We ran PBEsol on ZrMo3Fe3Ge6 [Cmm2] (remark: not the ground state) and found that its average DOS within approximately ±0.4 eV of the Fermi level is 0.603 states/eV per atom, its spin polarisation near the Fermi level is -23.08 % and its highest spin moment of any atom is 2.396 μ_B.
When MnVNP [Cc] (+1.6% biaxial strain in the (001) plane) is calculated with r2SCAN (remark: doubtful: the average over energy may be far from the value at the Fermi level itself, and can even change the other way), the average DOS within approximately ±0.4 eV of the Fermi level is 0.739 states/eV per atom.
We ran LDA on TaNbN2 [Cm] and found that its average DOS within approximately ±0.4 eV of the Fermi level is 0.131 states/eV per atom.
When Hf4SSe6Te [P3m1] is calculated with PBE, the average DOS within approximately ±0.4 eV of the Fermi level is 0.128 states/eV per atom.
We ran LDA on LiPtGaCl6 [P-31c] (remark: doubtful: a missing or small moment may come from starting with too little spin, or none) and found that its average DOS within approximately ±0.4 eV of the Fermi level is 0.447 states/eV per atom.
We ran PBE on Ru2CoNiSi8 [C2/m] (-1% biaxial strain in the (001) plane) and found that its average DOS within approximately ±0.4 eV of the Fermi level is 0.239 states/eV per atom, its energy relative to the unstrained structure is 2.096 meV/atom and its average in-plane stress (σ_xx + σ_yy)/2 (tensile > 0) is -2.262 GPa.
We ran PBE on TiCo6Si2Ge4 [P-6m2] and found that its average DOS within approximately ±0.4 eV of the Fermi level is 0.698 states/eV per atom.
When NbWMo2Se8 [P3m1] (-3% biaxial strain in the (0001) plane, other dimensions held) is calculated with GFN1-xTB (tight binding), the average DOS within approximately ±0.4 eV of the Fermi level is 0.298 states/eV per atom, the energy relative to the unstrained structure is 17.85 meV/atom and the average in-plane stress (σ_xx + σ_yy)/2 (tensile > 0) is -5.311 GPa.
When AgCu2Sn [P3m1] is calculated with PBEsol, the average DOS within approximately ±0.4 eV of the Fermi level is 0.259 states/eV per atom.
We ran PBE on RuCoNiGe6 [C2/m] and found that its average DOS within approximately ±0.4 eV of the Fermi level is 0.484 states/eV per atom and its total-energy difference E − E(ordered Imm2) is 0.251 meV/atom.
We ran PBEsol on Ta6O13 [C2/m] and found that its average DOS within approximately ±0.4 eV of the Fermi level is 0.248 states/eV per atom.
We ran rev-vdW-DF2 on Sn2WMoSe8 [Imm2] (+2.4% uniaxial strain along [001]) and found that its average DOS within approximately ±0.4 eV of the Fermi level is 0.305 states/eV per atom, its energy relative to the unstrained structure is 3.673 meV/atom and its σ (uniaxial, tension positive) is 2.225 GPa.
We ran LDA on Li3Co2NiO6 [C2/m] (-0.8% biaxial strain in the (001) plane) and found that its average DOS within approximately ±0.4 eV of the Fermi level is 0.458 states/eV per atom, its spin polarisation near the Fermi level is 35.35 % and its highest spin moment of any atom is 0.808 μ_B.
When CoCuAl4O8 [F-43m] is calculated with PBEsol (remark: doubtful), the average DOS within approximately ±0.4 eV of the Fermi level is 0.340 states/eV per atom and the spin polarisation near the Fermi level is -88.72 %.
When NbW2Mo [P2/m] is calculated with PBEsol, the average DOS within approximately ±0.4 eV of the Fermi level is 0.444 states/eV per atom.
When Nb3TaO8 [C222] (at 8 GPa) is calculated with LAK (remark: doubtful: the average over energy may be far from the value at the Fermi level itself, and can even change the other way), the average DOS within approximately ±0.4 eV of the Fermi level is 0.151 states/eV per atom.
When NbSn2 [Fddd] (+1% uniaxial strain along [010], other dimensions held) is calculated with WC, the average DOS within approximately ±0.4 eV of the Fermi level is 0.519 states/eV per atom.
When Mo6CaS8 [R-3] is calculated with PBE (remark: doubtful), the average DOS within approximately ±0.4 eV of the Fermi level is 0.482 states/eV per atom.
We ran LDA on TaW3S4Se4 [P3m1] (-1.5% uniaxial strain along [1-100]) and found that its average DOS within approximately ±0.4 eV of the Fermi level is 0.199 states/eV per atom.
When MnP-type platinum monosilicide is calculated with PBEsol+SOC, the average DOS within approximately ±0.4 eV of the Fermi level is 0.265 states/eV per atom.
We ran PBE on Ta5Ge3 [I4/mcm] (on the lattice of Mo5Ge3) and found that its average DOS within approximately ±0.4 eV of the Fermi level is 0.442 states/eV per atom.
We ran LDA on GaBiTe4 [P2/m] and found that its average DOS within approximately ±0.4 eV of the Fermi level is 0.464 states/eV per atom.
When ScRh6C2Se2 [Pm] is calculated with rSCAN, the average DOS within approximately ±0.4 eV of the Fermi level is 0.555 states/eV per atom.
We ran r2SCAN on Ti3Mo3Al2C4 [P3m1] (at 10 GPa) and found that its average DOS within approximately ±0.4 eV of the Fermi level is 0.382 states/eV per atom.